First-principles data

[transition-state theory on ωB97M-V//r²SCAN+rVV10] dehydrated amorphous SiO2 with 1.4 free OH groups per nm² and strained, exposed Si atoms, reaction O-H* + GeH4 → O-GeH3* + H2, surface cell area 1.45 nm², p = 10 Pa (remark: r2SCAN+rVV10 missed its lab check on sticking probabilities; one patch of a glass that a learned potential made; the slab has a lower form; with estimated vibrations): log10(k/s⁻¹) from the adsorbed state at 250 °C = -7.9